Computed values

| Crystal | Symmetry | System | Functional | Remark | E_f [eV atom⁻¹] |
|---|---|---|---|---|---|
| CaAg2SnSe4 | I-42m | - | SCAN | doubtful: it includes the strain energy of another functional's geometry | -0.68 |
| Zr7Te | Fm-3m | - | MS2 | doubtful: it includes the strain energy of another functional's geometry | -0.22 |
| trigonal Co2PtCu4Al3 | P3m1, trigonal | - | MACE-MPA-0 (machine-learned potential) | - | -0.07 |
| Hf3Sb4 | I4/mmm | - | vdW-DF2 | doubtful: it includes the strain energy of another functional's geometry | 0.01 |
| monoclinic Na2CdGeSe3Te | Cm, monoclinic | - | SOGGA | - | -0.54 |
| cubic Zr3P4 | I-43d, cubic | - | SCAN | - | -1.22 |
| tetragonal MgAu2SiSe4 | I-42m, tetragonal | - | HSE06 hybrid DFT | - | -0.47 |
| tetragonal VAu | P4/mmm, tetragonal | - | RPA@r2SCAN | - | 0.04 |
| tetragonal WIr2Co | I4/mmm, tetragonal | - | SCAN | doubtful: it includes the strain energy of another functional's geometry | -0.29 |
| trigonal SrTiP2O8 | P-3m1, trigonal | - | BEEF-vdW | - | -2.74 |
| tetragonal Pt5CuP | P4/mmm, tetragonal | - | vdW-DF-C09 | - | -0.20 |
| PtIn2SnO6 | R3 | - | MACE-MPA-0 (machine-learned potential) | - | -1.29 |
| trigonal Sn3Pt2S7Se3 | P3m1, trigonal | - | r2SCAN+D3(BJ) | - | -0.50 |
| tetragonal ordered Mo0.5W0.5Ir2Cd | P4/mmm, tetragonal | - | r2SCAN meta-GGA | - | -0.17 |
| tetragonal MnFe5Pt2 | I4/mmm, tetragonal | - | DFT-LDA | doubtful: it includes the strain energy of another functional's geometry | 0.06 |
| orthorhombic Li2CuTaSe2S2 | Fmm2, orthorhombic | - | r2SCAN meta-GGA | - | -1.02 |
| monoclinic La3Al15Zr5O37 | Cc, monoclinic | - | DFT-LDA | doubtful: it includes the strain energy of another functional's geometry | -3.47 |
| monoclinic Al5NAs3Sb | Cm, monoclinic | - | r2SCAN meta-GGA | - | -0.46 |
| monoclinic CuGeSiP3 | Cm, monoclinic | Cm chemical order, 57% hetero-pairs | r2SCAN meta-GGA | - | -0.15 |
| tetragonal Ca3ScAu4 | P4/mmm, tetragonal | - | vdW-DF-cx | doubtful: it includes the strain energy of another functional's geometry | -0.75 |
| trigonal Fe3Mn2Ni5 | P3m1, trigonal | - | DFT (PBEsol) | doubtful | 0.00 |
| orthorhombic K2PdF3Br | Amm2, orthorhombic | - | DFT (PBEsol) | - | -1.95 |
| trigonal NbMo3CN3 | P3m1, trigonal | - | SevenNet-0 (machine-learned potential) | - | -0.40 |
| cubic TiBiO3 | Pm-3m, cubic | - | WC | doubtful: it includes the strain energy of another functional's geometry | -2.07 |